Formula, Symmetry, System, Method, "κ_L along the highest-κ direction at room temperature (r2SCAN, BTE) [W m-1 K-1]", Direction-averaged phonon thermal conductivity of the isotopically pure crystal at room temperature from the Boltzmann transport equation with r2SCAN [W m-1 K-1], "Γ_4ph/Γ_total of heat-carrying phonons at room temperature (r2SCAN, BTE) [%]", "Phonon mean free path at 50% cumulative lattice thermal conductivity at room temperature (BTE, r2SCAN) [nm]", Lattice thermal conductivity κ_a at room temperature from r2SCAN BTE calculations [W m-1 K-1], "κ_L along b at room temperature (r2SCAN, phonon BTE) [W m-1 K-1]"
YPaO4, I41/amd, temperature: 300, r²SCAN, 9.63, 9.33, 3.3, 22.8, 9.17, 9.17